First-principles data

Crystal	Symmetry	System	Functional	Remark	Result	experiment
orthorhombic SnGeSeTe	Pmc2$_1$	-	r²SCAN+rVV10	-	lowest optical phonon at the zone centre (negative if imaginary) 30.25 cm⁻¹	-
tetragonal Ca$_3$Al$_2$O$_6$	I4/mmm	-	vdW-DF2	-	formation energy -3.39 eV per atom	Ca3Al2O6 (Pa-3): formation enthalpy = -3600 kJ/mol (298 K)
tetragonal K$_2$InH$_5$	P4/mmm	-	SevenNet-0 (machine-learned potential)	-	volume 16.9 Å³ per atom	-
monoclinic Sr$_2$CAs$_2$ClBr	Cm	-1.5% axial strain along [010] at fixed cross-section	r²SCAN	without LO-TO splitting	highest zone-center phonon frequency 1123 cm⁻¹	-
triclinic TiZr$_2$Se$_3$S$_3$	P1	-	rVV10	without LO-TO splitting	highest zone-center phonon frequency 305 cm⁻¹	-
orthorhombic Li$_2$SbTe	Amm2	-	rev-vdW-DF2	-	density of states within about 0.2 eV of the Fermi level 0.276 states/eV per atom; mean Fermi velocity 10.32 10⁵ m/s	-
hexagonal CdSc$_4$C$_2$S	P$\bar{6}$m2	-	PBEsol	-	formation energy -0.93 eV per atom	-
M'-LuTaO$_4$	-	-	r²SCAN	-	mean distance from Ta to its 6 nearest neighbours 2.015 Å	-
trigonal SrCoO$_6$I	P312	at the lattice parameters of SrRhO$_6$I	HSE06	-	lowest optical phonon at the zone centre (negative if imaginary) 113.3 cm⁻¹	-
Nb2NiSi2	Immm	-	PBEsol+DMFT	-	largest lasting moment of a d shell in the paramagnet 0.060 μB; largest instantaneous moment of a d shell 1.723 μB; mass enhancement of the quasiparticles 1.114	-
AlScIn2N4	Cm	-	vdW-DF2	doubtful: it includes the strain energy of another functional's geometry	formation energy -0.58 eV per atom	-
rhombohedral Ba$_2$La$_4$SO$_7$	R3m	+1.5% (0001) biaxial strain	PBEsol	-	volume 21.4 Å³ per atom	-
rhombohedral In$_2$Sb$_2$S$_3$Te$_3$	R$\bar{3}$m	at the lattice parameters of Bi$_2$Sb$_2$S$_3$Te$_3$	rVV10	doubtful	density of states within about 0.2 eV of the Fermi level 0.339 states/eV per atom	-
cubic LiTiRuP	F$\bar{4}$3m	-	optPBE-vdW	-	volume 12.9 Å³ per atom	-
SrTiSi2O7	Cmcm	+1.5% uniaxial strain along [001]	r²SCAN	-	energy relative to the unstrained cell 2.273 meV/atom; uniaxial stress, positive in tension 3.891 GPa	-
triclinic Na$_2$BeGeSe$_3$S	P1	+0.75% (001) biaxial strain	HSE06	-	calculated band gap 3.22 eV	-
tetragonal HfZr$_2$TiO$_8$	P$\bar{4}$2m	-1% (100) biaxial strain	GW (G0W0 from r²SCAN)	-	calculated band gap 5.39 eV	-
InAl4P4As	R3m	-	AM05	-	mean electron effective mass 0.33 electron masses	-
Nb2Ta	C2/m	-	r²SCAN	-	formation energy 0.00 eV per atom	-
monoclinic Y$_2$TaNbSe$_8$	C2	-	PET-OMAD-S (machine-learned potential)	-	volume 23.8 Å³ per atom	-
Ba2RuInO6	Fm-3m	+1.5% biaxial strain in the (111) plane, other dimensions held	HSE06	not the ground state	calculated band gap 2.40 eV	-
monoclinic Sc$_2$InAl$_2$N$_5$	C2/m	-	r²SCAN+D3(BJ)-ATM	-	hole mass (harmonic mean over directions) 0.609 m_e	-
CdZnSeTe	R3m	-	PET-OMAD-S (machine-learned potential)	-	shear modulus (Hill average) 18.33 GPa; Young's modulus (Hill average) 48.96 GPa; elastic constant C11 79.73 GPa; elastic constant C12 37.53 GPa; elastic constant C13 31.34 GPa; elastic constant C33 86.04 GPa	-
monoclinic MgHg$_2$Se$_3$	Cm	-	PBEsol	doubtful: the gap is so narrow that the bands may be crossed or inverted	calculated band gap 0.07 eV	-